Computed values

TaLaGe, (100) film, film thickness ~8 Å, plane indexed on the ordered lattice, Sc replacing the outermost La atoms / HSE / computed band gap 0.0 eV
Bi2Mg2Sr [#12], (1 1 0) surface, t_film = 9.0 Å / r²SCAN / ionization energy 4.5 eV
InCuS2 [#62], (1 1 0) surface, t_film = 9.2 Å / BLYP / computed band gap 0.9 eV; vs lab value: bulk InCuS2 (chalcopyrite, I-42d): band gap 1.54 eV
Pd2Si [#225] / AM05 / density of states within about 0.4 eV of the Fermi level 0.477 states/eV per atom
LaTl2BiSe4 [P2/m], As substituting for Bi, 1 in 4 / SCAN0 / computed widest gap near the Fermi level 1.655 eV / computed gap between filled and empty levels 1.655 eV
MgC2 [#136], (1 0 0) surface, t_film = 11.8 Å / r2SCAN+rVV10 / electron affinity 4.1 eV
LaSc2In3 [P4/mmm] / TM / density of states within about 0.2 eV of the Fermi level 0.636 states/eV per atom
Au3O4 [#14], (0 0 1) surface, t_film = 8.1 Å / HSE (remark: doubtful: it includes the strain energy of another functional's geometry) / surface energy 1.3 J/m2